DFT results

MnIr5 (Cmmm), (010) surface, 11.4 Å film by PBEsol+SOC => electronic DOS in a window of about ±0.2 eV centered on the Fermi energy 1.004 states/eV per atom, maximum site-projected spin moment 2.115 μB, magnitude of the largest atomic orbital magnetic moment 0.099 μB
Al₂CaPt, (11-20)-oriented film, about 9 Å thick (on the ordered crystal's own axes) by HISS => electronic DOS in a window of about ±0.2 eV centered on the Fermi energy 0.368 states/eV per atom
monoclinic InSnSr₂ (P2₁/m, monoclinic), (100) facet, 6.2 Å film by DFT (PBEsol) => electronic DOS in a window of about ±0.2 eV centered on the Fermi energy 0.572 states/eV per atom
tetragonal AgPdSc₂ (P4/mmm, tetragonal), (110) facet, 14.1 Å film by vdW-DF3-opt2 (remark: doubtful: the k-mesh, or the interpolation on it, may be too coarse) => electronic DOS in a window of about ±0.2 eV centered on the Fermi energy 0.842 states/eV per atom
Fe2Co2PtNi (P-3m1) by DFT (PBEsol) => electronic DOS in a window of about ±0.2 eV centered on the Fermi energy 0.577 states/eV per atom, spin polarization P close to the Fermi level -44.26 %, isotropic shear modulus μ (Hill approximation) 79.94 GPa, VRH-averaged elastic modulus E 214.9 GPa, single-crystal elastic constant C11 408.2 GPa, single-crystal elastic constant C12 163.7 GPa
InScSr, (100)-oriented film, about 7 Å thick (on the ordered crystal's own axes), with Al for the outermost In by DFT (LDA) => electronic DOS in a window of about ±0.2 eV centered on the Fermi energy 1.137 states/eV per atom
orthorhombic AlLaMgNi (Cmc2₁, orthorhombic), (110) facet, 7.9 Å film by DFT (r2SCAN) => electronic DOS in a window of about ±0.2 eV centered on the Fermi energy 0.693 states/eV per atom
V7Co (I4/mmm), (100) surface, 10.3 Å film by DFT (PBEsol) => electronic DOS in a window of about ±0.2 eV centered on the Fermi energy 1.069 states/eV per atom
cubic HfIr₂Mn (Fm-3m, cubic), (110) facet, 8.9 Å film by r2SCAN+rVV10 => electronic DOS in a window of about ±0.2 eV centered on the Fermi energy 0.546 states/eV per atom, spin polarization P close to the Fermi level -1.83 %, maximum site-projected spin moment 4.215 μB
hexagonal AlNV₂ (P6₃/mmc, hexagonal), (11-20) facet, 7.1 Å film by hybrid DFT (HSE06) => electronic DOS in a window of about ±0.2 eV centered on the Fermi energy 0.458 states/eV per atom
rhombohedral CoNi₂Pd (R3m, rhombohedral) by WC => electronic DOS in a window of about ±0.2 eV centered on the Fermi energy 1.239 states/eV per atom, average Fermi velocity 2.819 10⁵ m/s, spin polarization P close to the Fermi level -71.23 %, maximum site-projected spin moment 1.772 μB
tetragonal Ir₃MgNb₂ (P4/mmm, tetragonal), (110) facet, 8.2 Å film by optB88-vdW (remark: doubtful) => electronic DOS in a window of about ±0.2 eV centered on the Fermi energy 0.687 states/eV per atom
Ag₃Pd, (100)-oriented film, about 12 Å thick ({0001} on the underlying hexagonal axes), with Au for the outermost Ag by DFT (PBEsol) => electronic DOS in a window of about ±0.2 eV centered on the Fermi energy 0.275 states/eV per atom
orthorhombic HfIrNb₂O₈ (Cmmm, orthorhombic), (100) facet, 10.2 Å film by r2SCAN-L => electronic DOS in a window of about ±0.2 eV centered on the Fermi energy 0.408 states/eV per atom
tetragonal FeIr₂Ni (I-4m2, tetragonal), (100) facet, 7.3 Å film by DFT (r2SCAN) => electronic DOS in a window of about ±0.2 eV centered on the Fermi energy 0.832 states/eV per atom, spin polarization P close to the Fermi level -8.21 %, maximum site-projected spin moment 3.262 μB
TiPdNiAl (F-43m), (110) surface, 6.4 Å film by DFT (r2SCAN) (remark: doubtful) => electronic DOS in a window of about ±0.2 eV centered on the Fermi energy 0.534 states/eV per atom
tetragonal Te₂V₃ (I4/mmm, tetragonal) by r2SCAN+rVV10 => electronic DOS in a window of about ±0.2 eV centered on the Fermi energy 0.732 states/eV per atom
hexagonal AuBiIn (P6₃mc, hexagonal), (11-20) facet, 4.5 Å film by rMS-RPBEl => electronic DOS in a window of about ±0.2 eV centered on the Fermi energy 0.704 states/eV per atom
AgBaSi, (11-20)-oriented film, about 11 Å thick (on the ordered crystal's own axes), with Cu for the outermost Ag by vdW-DF3-opt1 => electronic DOS in a window of about ±0.2 eV centered on the Fermi energy 0.806 states/eV per atom
tetragonal SnTa₈ (I4/mmm, tetragonal), (100) facet, 19.6 Å film by r2SCAN+SOC => electronic DOS in a window of about ±0.2 eV centered on the Fermi energy 1.011 states/eV per atom
CuSr₂, (110)-oriented film, about 8 Å thick, with Au for the outermost Cu by DFT (LDA) => electronic DOS in a window of about ±0.2 eV centered on the Fermi energy 1.081 states/eV per atom
Mg5La4Y (P4/mmm) by DFT (PBEsol) => electronic DOS in a window of about ±0.2 eV centered on the Fermi energy 1.052 states/eV per atom, isotropic shear modulus μ (Hill approximation) 22.11 GPa, VRH-averaged elastic modulus E 55.50 GPa, single-crystal elastic constant C11 48.85 GPa, single-crystal elastic constant C12 31.64 GPa, single-crystal elastic constant C13 32.29 GPa
tetragonal B₂BaIr₂ (I4/mmm, tetragonal), (101) facet, 11.1 Å film by HSEsol => electronic DOS in a window of about ±0.2 eV centered on the Fermi energy 0.329 states/eV per atom
tetragonal Cr₈N (P4₂/mnm, tetragonal), (100) facet, 16.5 Å film by OFR2 => electronic DOS in a window of about ±0.2 eV centered on the Fermi energy 0.941 states/eV per atom
tetragonal SnZr₂ (I4/mcm, tetragonal), (101) facet, 4.4 Å film by hybrid DFT (HSE06) => electronic DOS in a window of about ±0.2 eV centered on the Fermi energy 0.687 states/eV per atom
trigonal In₂Sn₇ (P-31m, trigonal), (10-10) facet, 9.8 Å film by vdW-DF-cx => electronic DOS in a window of about ±0.2 eV centered on the Fermi energy 0.441 states/eV per atom
Ti5In2Sn (I4/mmm), (100) surface, 4.1 Å film by hybrid DFT (HSE06) => electronic DOS in a window of about ±0.2 eV centered on the Fermi energy 0.698 states/eV per atom
orthorhombic C₂UV (Pnma, orthorhombic), (100) facet, 8.3 Å film by DFT (r2SCAN) (remark: doubtful: the cell isn't fully relaxed) => electronic DOS in a window of about ±0.2 eV centered on the Fermi energy 0.648 states/eV per atom, spin polarization P close to the Fermi level 39.82 %, maximum site-projected spin moment 1.724 μB
tetragonal BCaCo₂P (I4mm, tetragonal), (100) facet, 3.6 Å film by v2-sregTM => electronic DOS in a window of about ±0.2 eV centered on the Fermi energy 1.024 states/eV per atom
LaCu2P2 (P4/nmm) by PBEsol+SOC => electronic DOS in a window of about ±0.2 eV centered on the Fermi energy 0.200 states/eV per atom
tetragonal Pt₇Si₂Zr (I4/mmm, tetragonal) by DFT (r2SCAN) => electronic DOS in a window of about ±0.2 eV centered on the Fermi energy 0.209 states/eV per atom
hexagonal AlAuTi (P-6m2, hexagonal), (11-20) facet, 10.9 Å film by rev-vdW-DF2 => electronic DOS in a window of about ±0.2 eV centered on the Fermi energy 1.069 states/eV per atom